r²SCAN+rVV10 run on scandium-doped tetragonal ZrO2 (space group P42/nmc) with Sc on 12.5% of its cation sites and compensating vacancies on 3.12% of its O sites, cell and ions relaxed to zero stress, single Zr28Sc4O62 SQS cell (remark: not checked against measurements) finished: Hill bulk modulus = 174 GPa, Hill shear modulus = 70 GPa
r2SCAN meta-GGA run on ZrO2:Sn (Pca2₁, Sn on 6.25% of cation sites), cell and ions relaxed to zero stress, single Zr30Sn2O64 SQS cell (remark: not checked against measurements) finished: Hill bulk modulus = 177 GPa, Hill shear modulus = 101 GPa
r²SCAN+rVV10 run on tetragonal (P42/nmc) ZrO2 with Ba on 3.12% of the cation sites and Ta on 6.25% of the cation sites, stress-free, one quasi-random Zr29Ta2BaO64 cell (remark: not checked against measurements) finished: Hill bulk modulus = 136 GPa, Hill shear modulus = 41 GPa
DFT (PBEsol) run on polar orthorhombic (Pca21) ZrO2 with Al on 3.12% of the cation sites, Y on 3.12% of the cation sites and compensating vacancies on 1.56% of the O sites, stress-free, one quasi-random Zr30AlYO63 cell (remark: not checked against measurements) finished: Hill bulk modulus = 195 GPa, Hill shear modulus = 93 GPa
r²SCAN+rVV10 run on Hf0.5Zr0.5O2:(Gd,F) in the polar Pca2₁ phase, 3.12% cation-site Gd and 1.56% anion-site F, cell and ions relaxed to zero stress, single Zr16Hf15GdO63F SQS cell (remark: not checked against measurements) finished: Hill bulk modulus = 217 GPa, Hill shear modulus = 112 GPa
r²SCAN+rVV10 run on t-ZrO2 (space group P42/nmc) co-doped with 6.25% Al and 6.25% Y on cation sites plus 3.12% compensating V_O per O site, cell and ions relaxed to zero stress, single Zr28Al2Y2O62 SQS cell (remark: not checked against measurements) finished: Hill bulk modulus = 189 GPa, Hill shear modulus = 72 GPa
r²SCAN+rVV10 run on charge-compensated Nb-doped polar orthorhombic Hf0.5Zr0.5O2 (Pca2_1) with Nb on 12.5% and vacancies on 3.12% of the cation sites, cell and ions relaxed to zero stress, single Zr14Hf13Nb4O64 SQS cell (remark: not checked against measurements) finished: Hill bulk modulus = 183 GPa, Hill shear modulus = 103 GPa
r²SCAN+rVV10 run on ZrO2:Ni (9.38 cat%) in the monoclinic P21/c phase with compensating V_O on 4.69% of sites, cell and ions relaxed to zero stress, single Zr29Ni3O61 SQS cell (remark: not checked against measurements) finished: Hill bulk modulus = 191 GPa, Hill shear modulus = 83 GPa
r²SCAN+rVV10 run on monoclinic (P21/c) Hf0.5Zr0.5O2 with Ga on 12.5% of the cation sites and Nb on 12.5% of the cation sites, stress-free, one quasi-random Hf12Zr12Ga4Nb4O64 cell (remark: not checked against measurements) finished: Hill bulk modulus = 200 GPa, Hill shear modulus = 83 GPa
r²SCAN+rVV10 run on tetragonal (P42/nmc) Hf0.5Zr0.5O2 with Ga on 9.38% of the cation sites and V on 9.38% of the cation sites, stress-free, one quasi-random Hf13Zr13Ga3V3O64 cell (remark: not checked against measurements; the tetragonal cell is distorted, and is tetragonal only on average) finished: Hill bulk modulus = 154 GPa, Hill shear modulus = 58 GPa
r2SCAN meta-GGA run on HfO2:(Sc,F) in the polar Pca2₁ phase, 12.5% cation-site Sc and 6.25% anion-site F, cell and ions relaxed to zero stress, single Hf28Sc4O60F4 SQS cell (remark: not checked against measurements) finished: Hill bulk modulus = 210 GPa, Hill shear modulus = 111 GPa
r2SCAN meta-GGA run on polar orthorhombic (Pca21) Hf0.5Zr0.5O2 with Sn on 12.5% of the cation sites, stress-free, one quasi-random Hf14Zr14Sn4O64 cell (remark: not checked against measurements) finished: Hill bulk modulus = 160 GPa, Hill shear modulus = 101 GPa
DFT (PBEsol) run on polar orthorhombic (Pca21) ZrO2 with Pb on 6.25% of the cation sites and compensating vacancies on 3.12% of the O sites, cell and ions relaxed to zero stress, single Zr30Pb2O62 SQS cell (remark: not checked against measurements) finished: Hill bulk modulus = 177 GPa, Hill shear modulus = 90 GPa
HSE06 hybrid DFT run on polar orthorhombic (Pca21) Hf0.5Zr0.5O2 with Sc on 12.5% of the cation sites and Nb on 12.5% of the cation sites, stress-free, one quasi-random Hf12Zr12Sc4Nb4O64 cell (remark: not checked against measurements) finished: Hill bulk modulus = 187 GPa, Hill shear modulus = 106 GPa
HSE06 hybrid DFT run on polar o-phase HfO2 with Ce replacing 12.5% of the cations plane by plane, in adjacent cation planes normal to its a axis, Hf28Ce4O64 periodic cell, no epitaxial constraint, relaxed lattice (remark: not checked against measurements) finished: Hill bulk modulus = 210 GPa, Hill shear modulus = 108 GPa
r²SCAN+rVV10 run on Ba/W co-substituted Pca2₁ ZrO2 (Ba on 6.25% of cation sites, W on 6.25% of cation sites), cell and ions relaxed to zero stress, single Zr28Ba2W2O64 SQS cell (remark: not checked against measurements; uncertain, as one strain is very soft) finished: Hill bulk modulus = 159 GPa, Hill shear modulus = 76 GPa
HSE06 hybrid DFT run on polar orthorhombic (Pca21) Hf0.5Zr0.5O2 with Sm on 6.25% of the cation sites and compensating vacancies on 1.56% of the O sites, stress-free, one quasi-random Hf15Zr15Sm2O63 cell (remark: not checked against measurements) finished: Hill bulk modulus = 203 GPa, Hill shear modulus = 102 GPa
DFT (PBEsol) run on Pca2_1 Hf0.5Zr0.5O2:(La,Si) with 12.5% La and 6.25% Si on the cation sublattice and 3.12% charge-compensating V_O on the O sublattice, cell and ions relaxed to zero stress, single Hf13Zr13La4Si2O62 SQS cell (remark: not checked against measurements) finished: Hill bulk modulus = 161 GPa, Hill shear modulus = 61 GPa
r²SCAN+rVV10 run on tin-doped HfO2, monoclinic P21/c polymorph, 6.25% cation-site doping, cell and ions relaxed to zero stress, single Hf30Sn2O64 SQS cell (remark: not checked against measurements) finished: Hill bulk modulus = 188 GPa, Hill shear modulus = 100 GPa
r²SCAN+rVV10 run on Hf0.75Zr0.25O2:Sr (6.25 cat%) in the monoclinic P21/c phase with compensating V_O on 3.12% of sites, cell and ions relaxed to zero stress, single Hf23Zr7Sr2O62 SQS cell (remark: not checked against measurements) finished: Hill bulk modulus = 166 GPa, Hill shear modulus = 92 GPa
r²SCAN+rVV10 run on tetragonal (P42/nmc) Hf0.25Zr0.75O2 with uncompensated O vacancies on 3.12% of the O sites, cell and ions relaxed to zero stress, single Zr24Hf8O62 SQS cell (remark: not checked against measurements) finished: Hill bulk modulus = 196 GPa, Hill shear modulus = 73 GPa
r²SCAN+rVV10 run on polar orthorhombic (Pca21) Hf0.5Zr0.5O2 with Pb on 9.38% of the cation sites and compensating vacancies on 4.69% of the O sites, cell and ions relaxed to zero stress, single Zr15Hf14Pb3O61 SQS cell (remark: not checked against measurements) finished: Hill bulk modulus = 168 GPa, Hill shear modulus = 89 GPa
r²SCAN+rVV10 run on monoclinic (P21/c) ZrO2 with La on 6.25% of the cation sites, Al on 6.25% of the cation sites and compensating vacancies on 3.12% of the O sites, stress-free, one quasi-random Zr28La2Al2O62 cell (remark: not checked against measurements) finished: Hill bulk modulus = 151 GPa, Hill shear modulus = 84 GPa
r²SCAN+rVV10 run on bismuth-doped tetragonal Hf0.5Zr0.5O2 (space group P42/nmc) with Bi on 12.5% of its cation sites and compensating vacancies on 3.12% of its O sites, cell and ions relaxed to zero stress, single Hf14Zr14Bi4O62 SQS cell (remark: not checked against measurements; the tetragonal cell is distorted, and is tetragonal only on average) finished: Hill bulk modulus = 186 GPa, Hill shear modulus = 55 GPa